Computed values

Crystal & Symmetry & Method & Magnetic moment [μB/atom] \\
\hline
C3NV4 & R-3m & r2SCAN & 0.00 \\